Calculations on TlCl [I4$_1$/amd, #141] with r2SCAN+rVV10 yield a net magnetic moment of 0.00 μB per atom.